Simulation summary

We ran r²SCAN+rVV10 on polar orthorhombic (Pca21) HfO2 with In on 6.25% of the cation sites and compensating vacancies on 1.56% of the O sites (stress-free, one quasi-random Hf30In2O63 cell, uniform polarization reversal with the polar and spacer layers swapping roles) (remark: another path to the same state is lower) and found that its transition-state cell volume normalized per cation site is 35.42 Å3 and its calculated E_gap (at the transition state) is 3.85 eV. When a Ga atom (bonded to 4 O; 3.50 Å from the defect) at an O vacancy holding one H (charge +1; as H on metal; the missing O was bonded to 1 In, 1 Ga and 2 Zn; nearest metals Ga at 1.9 Å, Zn at 2.0 Å, In at 2.3 Å, Zn at 2.6 Å and Ga at 3.5 Å) in low-density non-crystalline InGaZnO4 (mass density 5.53 g/cm³) is calculated with HSE06 on r²SCAN geometries (remark: such values missed their lab check; a learned potential made the glass), the quadrupole interaction constant C_Q of the ⁷¹Ga nucleus is 13.0 MHz. We ran PBEsol on r²SCAN+rVV10 geometries on a free-standing (100) slab of antipolar orthorhombic (Pbca) HfO2 with 6 cation layers (planes indexed using lattice constants 10.0, 5.2, 5.0 Å, after adsorption of 2 HF on each face of the 26 Å² cell) (remark: not checked against measurements) and found that its surface energy σ (mean of both faces, relative to the crystal and free HF at 0 K) is -0.83 J m-2, its energy with respect to the bulk monoclinic (P21/c) phase and isolated HF at 0 K is -184.8 meV per cation, its E_rel of the parent crystal (reference: bulk monoclinic P21/c) is 42.3 meV per cation and its ΔE per adsorbed HF with respect to the clean film (negative when adsorption is favored) is -2.280 eV. We ran RPBE on rescaled rev-vdW-DF2 geometries on Si-terminated NbSi2(10-12) with one Nb atom 1.2 Å below the surface replaced by Mg (remark: the same calculation in rev-vdW-DF2 missed its lab check on pure metals) and found that its E_sub (Mg replacing Nb, solid Mg and Nb as references) is 1.17 eV and its segregation energy relative to the equivalent site 4.1 Å below the surface (negative if this site is favored) is -1.71 eV. We ran PBEsol (partly with r²SCAN force constants) + T-matrix and Boltzmann transport on F on N's site in wurtzite GaN [P63mc] (neutral, F relaxed off the site, like an interstitial beside a vacancy, 1e20 defects/cm³, 300 K, relaxation-time approximation) (remark: the same calculation in r2SCAN missed its lab check) and found that its ν at 50% cumulative κL is 3.0 THz and its phonon MFP at 50% thermal conductivity accumulation is 100 nm. When O migration by the interstitial mechanism in NbAl3 [I4/mmm] is calculated with r²SCAN+rVV10 on rescaled r²SCAN geometries (remark: not checked against measurements), the Em in the (001) plane (w/o ZPE) is 0.56 eV and the diffusion barrier in the (001) plane with r2SCAN zero-point correction is 0.58 eV. When an isolated [111] nanowire with a diameter of 0.56 nm, made of Ag [Fm-3m] (10 atoms per period) is calculated with RPBE on rescaled r²SCAN geometries (remark: partly reconstructed from the ideal cut), the electronic density of states at the Fermi energy, N(EF) is 0.268 states/(eV atom). When an isolated pair of neutral Zn and Re atoms (lowest electronic state found, the interaction energy over the bare nuclei's repulsion) is calculated with scalar-relativistic r²SCAN (remark: not checked against measurements), the screening function φ(0.35 Å) is 0.0851, the screening function φ(0.4 Å) is 0.0657, the screening function φ(0.45 Å) is 0.0518, the screening function φ(0.5 Å) is 0.0413, the screening function φ(0.6 Å) is 0.0263 and the screening function φ(0.7 Å) is 0.0167. When Gd- and Ta-codoped o-HfO2 (Pca2₁), Gd at 6.25% and Ta at 6.25% of the cation sublattice (stress-free, single Hf28Gd2Ta2O64 special quasirandom structure, lowest-barrier path found without constraints for polarization reversal in 32 formula units) is calculated with HSE06 on r²SCAN+rVV10 geometries (remark: not checked against measurements), the ΔEsw (switching barrier) is 65.0 meV per formula unit. When the Ni_i-B_Si complex in c-Si (charge -1, C3v symmetry, atom: the defect's B, with 1 Ni and 4 Si as neighbours) is calculated with r2SCAN (remark: further local modes may be missing), the highest single-atom vibrational wavenumber with all other atoms frozen is 717 1/cm, the middle principal Einstein frequency of the atom with the rest of the lattice held fixed is 441 1/cm and the Einstein-oscillator wavenumber ν̃_E for one atom vibrating along its axis of smallest force constant in an otherwise rigid lattice is 441 1/cm. When substitutional defect Sn_S in an unsupported 2H-MoS2 sheet one monolayer thick is calculated with rev-vdW-DF2, the ground-state charge for electron chemical potential at midgap is 0.00 e. When the N_i-N_i complex in 4H-SiC [P6_3mc] (4H polytype, charge -2, Cs symmetry, local vibrational mode: the 5th highest of 6 found about its light atoms, in a phonon gap) is calculated with r2SCAN (remark: further local modes may be missing), the greater of the fractional contributions to the mode kinetic energy from the 2 Si neighbours 1.85 Å away from the N of the defect is 0.03, the fraction of the mode's kinetic energy on a Si atom 1.85 Å from the defect's N atom (smaller fraction of 2 such atoms) is 0.02 and the fractional contribution of a nearby carbon atom to the kinetic energy of the mode (3rd highest of 3 such contributions) is 0.02.